Simulation summary

formula  symmetry  case  theory  remark  result
α-quartz SiO2(0001) with 9.7 geminal silanols per nm²  -  etch step (*O)2SiF(OH) + HF(g) + HF(g) → (*O)SiF2(OH) + *OH + HF(g) (HF breaking the Si-O back bond, with a second HF as the proton's relay), 1.44 nm² cell  r²SCAN+rVV10  not checked against measurements; a better way to the gas may need less  desorption energy of the volatile product 0.56 eV
zinc-blende GeSi  F-43m  S on Ge's site  r²SCAN with HSE06 band edges  -  ε(+2/+1) − E_v 0.32 eV; E_c − ε(+2/+1) 0.77 eV; ε(+1/0) − E_v 0.74 eV; E_c − ε(+1/0) 0.35 eV
hafnium copper antimonide Hf5CuSb3  P6_3/mcm  crystal structure from r2SCAN  HSE06 + Boltzmann transport with a constant mean free path  not checked against measurements  three-axis-averaged transverse orbital Δρ/ρ(0) at Bℓ = 100 T nm (ℓ the mean free path) 2.9 %; three-axis-averaged transverse orbital Δρ/ρ(0) at Bℓ = 1000 T nm (ℓ the mean free path) 56 %; longitudinal orbital magnetoresistance Δρ/ρ at Bℓ = 100 T nm, averaged over three axes 1.5 %; longitudinal orbital magnetoresistance Δρ/ρ at Bℓ = 1000 T nm, averaged over three axes 24 %
a-HfO2 slab with 6.7 surface OH per nm²  -  reaction Hf(NMe2)4 → HfC8H24N4(H)* (in which the surface's O-H bond parts, with what it took from the surface in brackets; Hf(NMe2)4 = tetrakis(dimethylamido)hafnium) at a full inhibitor layer of iodoethane (bound by EtI → C2H5* + I*; 1.7 per nm²), less one molecule per cell,, 1.19 nm² periodic slab model  rev-vdW-DF2//r²SCAN+rVV10  not checked against measurements; one patch of a glass that a learned potential made  adsorbed-product state energy with respect to the isolated reactants -2.00 eV